Crystal & Space group & System & Method & Remark & Result \\
\hline
trigonal radium mercury phosphide RaHg$_{2}$P$_{2}$ & P$\bar{3}$m1 & - & PET-MAD-S 1.6 (machine-learned potential) & - & elastic constant C11 85.20 GPa; elastic constant C12 29.92 GPa; elastic constant C13 32.40 GPa; elastic constant C33 68.60 GPa; elastic constant C44 -19.31 GPa \\
trigonal GeAs$_{4}$STe$_{6}$ & P$\bar{3}$m1 & - & HSE06 & - & calculated smallest direct gap 0.588 eV \\
cubic VF$_{3}$Cl & Pm$\bar{3}$m & - & LAK & doubtful: the run may have ended in a false, metastable or unconverged electronic or spin state & net magnetic moment 0.37 μB per atom \\
cubic manganese iron arsenide Mn$_{2}$FeAs & F$\bar{4}$3m & +2% biaxial strain in the (110) plane & PET-OMat-S (machine-learned potential) & - & volume 11.9 Å³ per atom \\
hexagonal strontium niobium boride SrNbB$_{4}$ & P6/mmm & - & r2SCAN & - & bulk modulus 180 GPa \\
tetragonal yttrium chromium silicide YCr$_{2}$Si$_{2}$ & I4/mmm & - & PBEsol & - & volume 15.7 Å³ per atom \\
orthorhombic CsPbIBr$_{2}$ (cesium lead iodide dibromide) & Cmc2$_{1}$ & - & LDA & doubtful: it includes the strain energy of another functional's geometry & formation energy -1.44 eV per atom \\
tetragonal Fe$_{2}$CoPtNi$_{2}$ intermetallic & P4mm & - & PBEsol & - & lowest optical phonon at the zone centre (negative if imaginary) 79.22 cm⁻¹ \\